DFT results

At the MACE-MPA-0 (machine-learned potential) level, CoNiAgAl3 (space group I4/mmm, No. 139) shows a transverse acoustic velocity vT in polycrystalline form of 2.841 km s⁻¹ and a ΘD (elastic) of 400.8 K.

At the r2SCAN+D3(BJ) level, the point defect As_{P} (site 2 of 2) in HgP2 (space group Cm, No. 8) (substitution level 1/24) shows a lattice parameter along the a axis of 5.664 Å, a length of lattice vector b of 3.272 Å, a c lattice constant of 7.621 Å, an average bond length at the dopant site (3 nearest neighbors) of 2.364 Å and a change in cell volume per atom of 0.749 %.

According to HSE06, the (101) surface of MnRh2Al3 (space group P4/mmm) (11.2 Å film) has a magnetization M of 0.5 Bohr magnetons per atom.

According to optB86b-vdW, the point defect Se_{P} in Rh4SiP (space group R-3m, No. 166) (substitution level 1/4) has a N(E) within ~0.4 eV of EF of 0.515 states/eV per atom.

According to HSE06, EuHgSnS4 (space group Ama2, No. 40) has a N(E) within ~0.4 eV of EF of 0.018 states/eV per atom and a maximum local spin moment of 6.926 Bohr magnetons.

According to vdW-DF-cx, La2OSe2 (space group Cmcm) (remark: doubtful: it includes the strain energy of another functional's geometry) has a formation energy per atom of -2.5 eV/atom.

According to PBEsol, Ba3SrTaNbO9 (space group P3m1, No. 156) (remark: doubtful: the cell and its end members may not have kept one structure) has a mixing energy relative to Ba3SrTa2O9 and Ba3SrNb2O9 in the P-3m1 structure of -0.170 meV/atom.

According to PBEsol, the (100) facet of PbFCl-type NdSeF (6.0 Å thick) has a mean nearest-neighbour distance of 2.562 Å, a geometric slab thickness excluding atomic radii of 5.966 Å and a minimum nearest-neighbour distance of 2.280 Å.